Simulation summary

anatase TiO$_2$ (space group I4$_1$/amd, #141), $\mathrm{Cu_{Ti}}$ defect, charge +2, spin 5/2, about Cs symmetry, nucleus: Cu with 6 O at 1.93 to 2.01 Å, part of the defect and with the most spin by HSE06 (remark: transition-metal guests' couplings missed their lab check; a lower, rearranged state exists; much of the isotropic part may be the PAW potential's error; the orbital term is left out, and may be large) -> ⁶³Cu isotropic hyperfine constant -142 MHz
quartz (SiO$_2$) (space group P3$_2$21, #154), nearest-neighbor $\mathrm{B_{Si}}$–$\mathrm{Cu_{i}}$ pair, charge -1, spin 1/2, about C2 symmetry, nucleus: Cu with 2 O at 2.07 Å and 1 Si at 2.34 Å, part of the defect and with the most spin by r²SCAN on HSE06 geometries (remark: transition-metal guests' couplings missed their lab check; this charge is never the stable one; much of the isotropic part may be the PAW potential's error; the orbital term is left out, and may be large) -> ⁶³Cu isotropic hyperfine constant 3436 MHz